Simulation summary

Calculations on SnPb2Si3Ge6 [Cm] with DFT (PBEsol) yield a formation enthalpy of 0.16 eV per atom.

With r2SCAN meta-GGA, we obtain for Sr4PdPb [Pmn21] (remark: doubtful: it includes the strain energy of another functional's geometry) a formation enthalpy of -0.52 eV per atom.

Calculations on PbCdTe2 [R-3m] with BLYP (remark: doubtful: it includes the strain energy of another functional's geometry) yield a formation enthalpy of -0.33 eV per atom.

Calculations on HfZrSiGeO8 [I-4m2] with DFT (PBEsol) yield a formation enthalpy of -2.96 eV per atom.